DFT results

[r²SCAN+rVV10] K6Po2Se (Immm, No. 71): E_above_hull = 13 meV/atom, E_coh = 2.59 eV/atom, mass density = 3.08 g/cm^3, DFT+SOC formation energy = -1.085 eV/atom
[r²SCAN+rVV10] CsTbTe2 (P63/mmc): atomic volume = 38.9 Å³/atom